Simulation summary

Task: estimate the r²SCAN + Kubo-Greenwood on PBEsol geometries result for randomly placed Cu atoms on Ru sites in Ru [P6<sub>3</sub>/mmc, no. 194] (mean over directions with stationary atoms, 6.2 defects for every 100 sites of the host lattice).
Answer: electrical resistivity in the T → 0 limit 26.4 μΩ cm and ρ<sub>res</sub>/c (c = defect concentration) 4.2 μΩ cm per % of sites